With r²SCAN, we obtain for Sc4Rh2Ir (R-3m) an average QTAIM atomic volume of Sc of 11.4 Å³, an average QTAIM atomic volume of Rh of 29.8 Å³ and an average QTAIM atomic volume of Ir of 24.9 Å³.